Calculated properties

When a pair made of an Al dopant on a Si site and an As dopant on a Si site in α-quartz SiO₂ (charge -1, spin 1/2, about C1 symmetry, nucleus: O with 1 Si at 1.61 Å and 1 As at 1.85 Å, 1.85 Å from the atom with the most spin) is calculated with DD-PBE0 on HSE06 geometries (remark: this charge is never the stable one), the isotropic ¹⁷O hyperfine constant A_iso is -149 MHz, the A_dip(¹⁷O) (A∥ = A_iso + 2A_dip) is -37.6 MHz, the nuclear quadrupole coupling constant of ¹⁷O is -5.78 MHz and the net spin within the atom's Voronoi cell is 0.219 electrons.
We ran r²SCAN on HSE06 geometries on a pair made of H in an interstitial position and H in an interstitial position in monoclinic HfO₂ (charge -1, spin 1/2, about Ci symmetry, nucleus: O with 4 Hf at 2.10 to 2.26 Å and 1 H at 2.37 Å, 2.37 Å from the atom with the most spin, mean of 2 alike) (remark: this charge is never the stable one; in a test radical the isotropic part was over 25% off the all-electron value) and found that its isotropic ¹⁷O hyperfine constant A_iso is -14.7 MHz and its A_dip(¹⁷O) (A∥ = A_iso + 2A_dip) is -3.70 MHz.